Simulation summary

- HgCdSSe [R3m]: PET-OMat-S (machine-learned potential) formation energy per atom -0.40 eV atom⁻¹
- ZnP3 [R-3m]: PBE formation energy per atom 0.04 eV atom⁻¹
- Ta8Nb2C5 [C2/m]: PET-OMat-S (machine-learned potential) formation energy per atom -0.61 eV atom⁻¹
- alpha-SnO: MACE-MPA-0 (machine-learned potential) (remark: doubtful: it includes the strain energy of another functional's geometry) formation energy per atom -1.41 eV atom⁻¹; vs measured: formation enthalpy = -68.4 kcal/mol, or -1.48 eV/atom (single crystal, 298 K)
- ordered HgSe$_{0.25}$Te$_{0.75}$ [R$\bar{3}$m]: PBE formation energy per atom -0.02 eV atom⁻¹
- cementite (Fe$_3$C): LDA (remark: doubtful: it includes the strain energy of another functional's geometry) formation energy per atom 0.00 eV atom⁻¹; vs measured: formation enthalpy = 21 kJ/mol (cementite)
- IrCoNiSi$_6$ [I4mm]: PBE formation energy per atom -0.45 eV atom⁻¹
- AuAsP$_2$S$_7$ [C2]: PBE (remark: doubtful: it includes the strain energy of another functional's geometry) formation energy per atom -0.04 eV atom⁻¹
- KScZr$_2$O$_6$ [Amm2]: SevenNet-0 (machine-learned potential) formation energy per atom -3.02 eV atom⁻¹
- In4AlAs3Sb2 [Cm]: PW91 (remark: doubtful: it includes the strain energy of another functional's geometry) formation energy per atom -0.21 eV atom⁻¹
- CsLiTa$_2$O$_6$ [Amm2]: PBE formation energy per atom -2.52 eV atom⁻¹
- GeSb$_2$Te$_4$ [R3m]: PBE (remark: doubtful: it includes the strain energy of another functional's geometry) formation energy per atom -0.12 eV atom⁻¹; vs measured: GeSb2Te4 (layered tetradymite-like, R-3m): formation enthalpy = -79.14 kJ/mol (298 K, silver-saturated, extrapolated from 455-505 K, EMF of galvanic cells)